DFT results

## Ca5P8 in C2/m
r2SCAN results
net magnetization: 0.00 μB per atom

## K8Ba7Cu8O15 in Pm
r2SCAN+U results
net magnetization: 0.00 μB per atom

## La2Mo2O12TlV in C2/c
r2SCAN results
net magnetization: 0.00 μB per atom

## InSe3Sn in R-3
r2SCAN+rVV10 results
net magnetization: 0.00 μB per atom

## CoMnP4 in P21212
r2SCAN results
net magnetization: 0.00 μB per atom

## P3STi4 in P-3m1
r2SCAN results
net magnetization: 0.00 μB per atom

## As2BaO6 in C2
r2SCAN+rVV10 results
net magnetization: 0.00 μB per atom

## Lu2S5Sc4Si in Cmcm
r2SCAN results
net magnetization: 0.00 μB per atom

## chalcopyrite CuInS2 in I-42d
r2SCAN results
net magnetization: 0.00 μB per atom

## MnN2Si in Pca21
r2SCAN results
net magnetization: 0.00 μB per atom

## Cs4MgBi2 in R-3m
r2SCAN results
net magnetization: 0.00 μB per atom

## Ti2O2N in P-3m1
r2SCAN results
remark: the magnetic order is undecided
net magnetization: 0.13 μB per atom

## Ta3Nb3Sn2 in R32
r2SCAN results
net magnetization: 0.00 μB per atom

## Ca2F2Na5S in P-3m1
r2SCAN results
net magnetization: 0.00 μB per atom

## BaPt5 in P6/mmm
r2SCAN results
net magnetization: 0.00 μB per atom

## AsGaGe2 in R3m
r2SCAN+rVV10 results
net magnetization: 0.00 μB per atom

## B2C2LiNa in P63/mmc
r2SCAN results
net magnetization: 0.00 μB per atom

## CuHgSeI in Pmma
HSE06+D3 results
net magnetization: 0.00 μB per atom

## Co2GeTeZr2 in R3m
r2SCAN results
net magnetization: 0.00 μB per atom

## O4SiZn2 phase IV
HSE06 results
net magnetization: 0.00 μB per atom

## La3NiSe4 in I-42d
r2SCAN results
net magnetization: 0.00 μB per atom

## AlFe5S8 in F-43m
r2SCAN results
net magnetization: 0.93 μB per atom

## Ni5PdSb2 in I-4m2
r2SCAN results
net magnetization: 0.00 μB per atom

## Ba6PdRb2 in P-3m1
optB86b-vdW results
net magnetization: 0.00 μB per atom